Calculations on the reaction Ga* + F* + SiCl4(g) → GaCl* + SiFCl3(g) at a top Ga atom (originally bonded to 6 F) on hexacoordinate site on the (01-12) face of GaF3 (2.01 nm² surface cell) with RPBE//r²SCAN+rVV10 (remark: not checked against measurements) yield a reaction energy ΔE for taking up the ligand of -0.58 eV. Calculations on ZrRhSn [P-62c] (r2SCAN-relaxed structure) with DFT-PBEsol yield a resistivity–mean free path product for transport along a, constant-λ approximation of 100 ×10⁻¹⁶ Ω m², a c-axis ρ₀λ figure of merit in the constant-mean-free-path approximation of 15.2 ×10⁻¹⁶ Ω m² and a ρλ product (constant mean free path, from the direction-averaged conductivity) of 35.0 ×10⁻¹⁶ Ω m². With detailed balance with unit sticking on RPBE//rev-vdW-DF2, we obtain for Al(C2H5)Cl2 on Al-terminated γ-TiAl(110) (remark: the same calculation in rev-vdW-DF2 missed its lab check on binding energies) a log10(kd/s⁻¹) for desorption at 200 °C of 7.9, a log10(kd/s⁻¹) for desorption at 300 °C of 9.5 and a log10(kd/s⁻¹) for desorption at 400 °C of 10.6. Calculations on an O atom (bonded to 2 In and 1 Zn; 3.38 Å from the defect) at an O vacancy (charge 0; the missing O was bonded to 1 In, 1 Ga and 1 Zn; nearest metals In at 1.8 Å, Zn at 1.9 Å, Ga at 2.3 Å, In at 2.9 Å and In at 3.5 Å) in amorphous InGaZnO4 with DFT-r2SCAN (remark: not checked against measurements; a learned potential made the glass; with the core hole its sign may differ) yield an initial-state O 1s core-level shift (CLS) from the mean O binding energy in the defect-free film of -0.46 eV and an O 1s binding energy shift in the initial-state approximation, relative to the same atom without the defect of 0.06 eV. Calculations on cleavage of the MoF4–OH bond in gas-phase MoF4(OH) with CCSD(T)//ωB97X-D3(BJ) (remark: not checked against measurements; some of this molecule's thresholds have a large triples correction) yield a bond strength (BDE, 0 K) of 3.41 eV. Calculations on the gas-phase reaction Mo(cyclo[CH2CHCHCHCHCHCH])(CO)2 + Si(OH)(NH2)3 → MoH(cyclo[CH2CHCHCHCHCHCH])(OSi(NH2)3)(CO)2 (second reactant: a molecular model of a silanol on nitride; surface modeled: silicon nitride) with r²SCAN-D4//ωB97X-D3(BJ) (remark: not checked against measurements) yield a heat of reaction ΔH at 298 K of -58.2 kJ/mol. With transition-state theory on rev-vdW-DF2//r²SCAN+rVV10, we obtain for tetrakis(dimethylamido)hafnium adsorbed on a full inhibitor layer of 1,3-dimethylimidazol-2-ylidene (bound by IMe → C5H7N2* + ½ H2; 3.4 per nm²) on clean copper (111) surface (1.48 nm² periodic slab, gas held at 10 Pa) (remark: not checked against measurements; with estimated vibrations) a log10 of the equilibrium site occupancy (fraction of sites) by the intact molecule at 250 °C, neglecting reactions of -10.2. With LAK on r²SCAN geometries, we obtain for an O atom (bonded to 1 In and 2 Ga; 3.59 Å from the defect) at an O vacancy holding one H (charge +1; as H on metal; the missing O was bonded to 1 Ga and 3 Zn; nearest metals Zn at 1.7 Å, Zn at 1.9 Å, Zn at 2.1 Å, Ga at 2.7 Å and In at 3.5 Å) in amorphous In-Ga-Zn oxide (In:Ga:Zn = 1:2:1) (remark: such values missed their lab check; a learned potential made the glass) a ¹⁷O quadrupole coupling C_Q (eQV_zz/h) of 5.00 MHz. Calculations on Co(CH2CHCH2)(CO)3(ads) on (Co,Si)-terminated CoSi(100) with CO(ads) already present at 3.8 nm⁻² (surface cell area 1.56 nm²) with RPBE//rev-vdW-DF2 (remark: the same calculation in rev-vdW-DF2 missed its lab check on clean surfaces) yield a ΔE_ads (negative for stable adsorption) of 0.05 eV. Calculations on an interstitial nitrogen atom in AuAl [P21/m] (beta = 92°) with RPBE + defect scattering theory (remark: not checked against measurements) yield a Tr(Δρ0)/(3c) (c → 0) of 20.8 μΩ cm per at.%. With collision-limit rate theory on PW6B95-D3(BJ)//ωB97X-D3(BJ), we obtain for the bimolecular gas-phase exchange Ni(CH2CHCH2)2 + BH3 → NiH(CH2CHCH2) + BH2CH2CHCH2 (remark: not checked against measurements; no saddle was found, and the real rate may be far lower) a log10 of an upper limit on the rate constant (cm³ molecule⁻¹ s⁻¹) at 100 °C in the high-pressure limit of -23.0, a log10 of an upper limit on the rate constant (cm³ molecule⁻¹ s⁻¹) at 200 °C in the high-pressure limit of -19.5, a log10 of an upper limit on the rate constant (cm³ molecule⁻¹ s⁻¹) at 300 °C in the high-pressure limit of -17.2 and a log10 of an upper limit on the rate constant (cm³ molecule⁻¹ s⁻¹) at 400 °C in the high-pressure limit of -15.6. Calculations on the reaction Ru(PF3)5(g) + 3 CH3CH2I(g) + 15 H2(g) → Ru(s) + 3 C2H4(g) + 5 PH3(g) + 15 HF(g) + 3 HI(g) with RPBE//rev-vdW-DF2 (remark: this method missed its lab check, putting depositions too far uphill) yield a reaction energy (electronic) of 9.55 eV, a Gibbs free energy change at 200 °C for gaseous reactants and products each at 1 bar of 3.63 eV, a Gibbs free energy change at 300 °C for gaseous reactants and products each at 1 bar of 2.30 eV and a Gibbs free energy change at 400 °C for gaseous reactants and products each at 1 bar of 1.01 eV. Calculations on the reaction Mg(C5H5)2(g) → MgC5H5* + C5H5* (dissociative adsorption; MgC5H5 goes to the As atom and C5H5 to the Ga atom) at two bonded surface atoms (bare Ga and bare As) on clean (110) face of GaAs (1.35 nm² surface cell) with HSE06-D3(BJ)//r²SCAN+rVV10 (remark: not checked against measurements) yield an E_ads before reaction (negative = bound) of -0.98 eV and an energy of reaction, from isolated reactants to product of -1.10 eV. Calculations on the band of the O-H stretch of hydrogen-bonded OH bonded to Si (the 3rd highest in wavenumber of 3 such; one mode per cell) at the reacting site after the step O-H* + Hf(NEtMe)4 → O-Hf(NEtMe)3* + HNEtMe on amorphous SiO2 with 4.1 OH/nm² (cell area 1.5 nm²) with rev-vdW-DF2 (remark: one small patch, and a learned potential made the glass; the product may have lower forms) yield a bond length averaged over the stretching bonds of 1.055 Å. With harmonic transition-state theory on optB88-vdW//rev-vdW-DF2, we obtain for CH3C(CH)CH* → CH3CCH* + CH* on Al/Rh-terminated RhAl(110) (remark: the same calculation in rev-vdW-DF2 missed its lab check on barriers; the saddle has no imaginary mode on a rigid slab; the barrier may be too low, as DFT didn't follow the whole path) a log10 of the forward rate coefficient in s⁻¹ at 200 °C of 1.3, a log10 of the forward rate coefficient in s⁻¹ at 300 °C of 3.4, a log10 of the forward rate coefficient in s⁻¹ at 400 °C of 4.9 and a log10 kb (s⁻¹ per site, unit coverages) at 300 °C of 3.4. Calculations on the aqueous cleavage of the Sn-O bond of Sn(OH)3-OSn(OH)3 (a cluster model of SnO2) by water (4 further explicit waters, in pure water, hydrolysis) with ωB97M-V/SMD//B3LYP-D4 (remark: this method missed its lab check; includes the metal's uptake of water; the metal may hold too few waters; forms with a further bridge, which can be much lower, were left out) yield a ΔEel(separated reactants → reactant complex) of -162.4 kJ/mol, an Eel(TS) − ΣE_el(isolated reactants) for Sn–O cleavage of -119.7 kJ/mol and a product complex (PC) electronic energy relative to infinitely separated reactants of -128.2 kJ/mol. Calculations on an O atom (bonded to 2 In and 2 Ga at 1.94 to 2.25 Å) in amorphous In-Ga-O with In:Ga = 1:1 (defect-free quenched configuration #2) with HSE06 on r²SCAN geometries (remark: such values missed their lab check; a learned potential made the glass) yield a ¹⁷O quadrupole coupling C_Q (eQV_zz/h) of 2.29 MHz. Calculations on Sb on Te's site in α-As2Te3 [C2/m] (on the 4i site with 3 As neighbours at a mean 2.82 Å) with DFT-HSE06 (remark: spin-orbit coupling matters here, and is left out; a charge may not be stable; this method missed its lab check) yield a transition level (1+/1−) above Ev of 0.10 eV and a transition level (1+/1−) below Ec of 0.66 eV. Calculations on an O atom (bonded to 3 In and 1 Zn; to 4 In without the defect; 3.63 Å from the defect) at interstitial H (charge -1; as a hydroxyl; nearest metals Zn at 2.2 Å, In at 2.6 Å, Zn at 2.9 Å, In at 3.1 Å and In at 3.1 Å) in amorphous In-Zn-O with In:Zn = 2:1 with DFT-r2SCAN (remark: such values missed their lab check; a learned potential made the glass; the structure isn't a minimum in HSE06; it may ionize in a larger cell; metals trap two of the electrons, and in HSE06 such forms are almost never as stable as charge +1; includes a lasting rearrangement of the glass) yield a ¹⁷O quadrupole coupling C_Q (eQV_zz/h) of 2.34 MHz and a η (EFG) of 0.68. With DFT-r2SCAN, we obtain for a vacant oxygen site neighboring an interstitial hydrogen atom in rutile (titanium dioxide) (charge +1, C2v symmetry, local vibrational mode: the 2nd highest of 2) (remark: the perfect host has unstable modes in r2SCAN; the H fills the vacancy) a harmonic frequency ω of 1009 cm^-1 and a harmonic vibrational frequency (78-site supercell, single k-point) of 987 cm^-1. Calculations on an O atom (bonded to 1 In and 3 Ga; to 3 Ga without the defect; 2.46 Å from the defect) at interstitial H (charge -1; as H on metal; nearest metals Ga at 1.8 Å, In at 2.0 Å, Ga at 2.8 Å, Ga at 3.0 Å and Ga at 3.2 Å) in amorphous phase of In-Ga-Zn-O with 2:3:1 cation stoichiometry with DFT-r2SCAN (remark: not checked against measurements; a learned potential made the glass; usually not the lowest form at this charge; without the cell's charged background, about 0.2 eV higher per unit of positive charge; with the core hole its sign may differ) yield an initial-state O 1s core-level shift (CLS) from the mean O binding energy in the defect-free film of 0.10 eV and an O 1s binding energy shift in the initial-state approximation, relative to the same atom without the defect of -0.30 eV. Calculations on an AbC BaC-stacked antiparallel heterobilayer of PtS2 on HfS2 (bottom-up stacking notation, uppercase anions, strained into a commensurate 1×1 cell) with HSE06-D3(BJ) on r²SCAN+rVV10 geometries (remark: not checked against measurements; sensitive to the layer spacing, which this method didn't relax) yield a relative energy ΔE (reference: AbC AcB stacking) of 9.39 meV per unit cell. With r²SCAN+rVV10, we obtain for Zr(NMe2)4 adsorbed on Si(100)-(2×1), with one F on each dimer atom (coverage 0.85 per nm², intact) (remark: at best metastable, as a reacted form is lower in r2SCAN+rVV10) a shortest Zr-F bond length between adsorbate and surface of 2.27 Å, a shortest N-Si bond length between adsorbate and surface of 1.83 Å, a largest change in Zr–N bond distance upon adsorption of 0.365 Å, a largest change in C–N bond distance upon adsorption of 0.035 Å and a largest change in C–H bond distance upon adsorption of -0.014 Å. With harmonic transition-state theory on RPBE//rev-vdW-DF2, we obtain for the reaction TiI* + H* → Ti* + HI* on Al-terminated Al3Ti(110) a log10 kb (s⁻¹ per site, unit coverages) at 300 °C of 12.7.